We ran RPBE on an individual Rh atom on the (100) surface of Fe and found that its nearest-neighbor Fe distance at the saddle point of the minimum-barrier hop is 2.30 angstrom, its elevation above the unadsorbed surface's outermost atom at the activated state of the easiest hop is 1.30 angstrom, its Bader charge at the transition state of the lowest-barrier hop is -0.50 e and its adatom spin moment magnitude (Hirshfeld) at the lowest-barrier hopping saddle point is 1.12 μB.